DFT results

[MACE-MPA-0 (machine-learned potential)] TiRh3 (space group P6_3/mmc, #194), Au substitutional on Rh (Au_Rh), sublattice concentration 1/18: energy of substitution = 0.6 eV